Simulation summary

r²SCAN ΔSCF run on zircon (ZrSiO₄), nearest-neighbor P_{Si}–V_{O} pair, charge -3, atom: P with 1 O at 1.68 Å and 1 Zr at 2.40 Å, part of the defect (remark: such values missed their lab check, which had only other elements) finished: core-level P 2p binding-energy shift (relative to P on Si's site at charge +1) = -7.28 eV, initial-state part of the P 2p shift (relative to P on Si's site at charge +1) = -5.81 eV, final-state (screening) part of the P 2p shift (relative to P on Si's site at charge +1) = -1.47 eV
HSE06 ΔSCF on r²SCAN geometries run on zinc-blende InP [F-43m], P on In's site next to a vacancy of In, charge -1, atom: P with 3 In at 2.52 to 2.53 Å, 2.2 Å from the defect (remark: such values missed their lab check, which had only other elements; one k-point can split like atoms by about 0.3 eV) finished: core-level P 2p binding-energy shift (relative to the perfect crystal) = -0.93 eV
PBEsol ΔSCF on r²SCAN geometries run on zinc-blende GaP [F-43m], Cd on Ga's site next to a vacancy of P, charge +2, atom: P with 3 Ga at 2.32 to 2.36 Å and 1 Cd at 2.45 Å, 2.4 Å from the defect (remark: such values missed their lab check, which had only other elements; one k-point can split like atoms by about 0.3 eV) finished: core-level P 2p binding-energy shift (relative to the perfect crystal) = 0.18 eV
r²SCAN ΔSCF run on 4H-silicon carbide, nearest-neighbor P_{C}–V_{Si} pair, 4H polytype, charge -3, on the Si site with 4 C at 1.88 to 1.89 Å and the C site with 4 Si at 1.89 Å, atom: P with 3 Si at 2.18 Å, part of the defect (remark: such values missed their lab check, which had only other elements) finished: core-level P 2p binding-energy shift (relative to P on Si's site at charge +1) = -5.35 eV, initial-state part of the P 2p shift (relative to P on Si's site at charge +1) = -5.08 eV, final-state (screening) part of the P 2p shift (relative to P on Si's site at charge +1) = -0.27 eV